{"compound": "ZrMoSi₂C₄", "space_group": "P3m1", "system": "P3m1 chemical order, 20% hetero-pairs", "method": "r²SCAN", "remark": "doubtful: the average over energy may be far from the value at the Fermi level itself, and can even change the other way", "density of states within about 0.4 eV of the Fermi level [states/eV per atom]": 0.323}
{"compound": "Ni₅O₈", "space_group": "F4̄3m", "method": "MVS", "remark": "doubtful: the run may have ended in a false, metastable or unconverged electronic or spin state", "density of states within about 0.4 eV of the Fermi level [states/eV per atom]": 0.647, "largest spin moment on one atom [μB]": 0.001}
{"compound": "lead metastannate", "space_group": "Fd3̄m", "system": "at 6 GPa", "method": "DFT-LDA", "density of states within about 0.4 eV of the Fermi level [states/eV per atom]": 0.453}
{"compound": "K₂TaAlO₆", "space_group": "P4/mmm", "system": "P4/mmm chemical order, 33% hetero-pairs", "method": "HSE", "remark": "doubtful", "density of states within about 0.4 eV of the Fermi level [states/eV per atom]": 0.407}
{"compound": "La4Pd3Rh", "space_group": "P-1", "system": "-2% biaxial strain in the (001) plane", "method": "r²SCAN", "density of states within about 0.4 eV of the Fermi level [states/eV per atom]": 0.692, "energy relative to the unstrained cell [meV/atom]": 5.067, "mean in-plane stress, positive in tension [GPa]": -1.702}
{"compound": "LaFeIrSi2", "space_group": "F222", "system": "I-4m2 order", "method": "optB88-vdW", "density of states within about 0.4 eV of the Fermi level [states/eV per atom]": 0.562}
{"compound": "Ba4Cu2Au", "space_group": "P1", "system": "P1 order", "method": "HSE", "density of states within about 0.4 eV of the Fermi level [states/eV per atom]": 0.659}
{"compound": "UAu₂B₂C", "space_group": "I4/mmm", "method": "r²SCAN", "density of states within about 0.4 eV of the Fermi level [states/eV per atom]": 0.504, "largest spin moment on one atom [μB]": 2.585}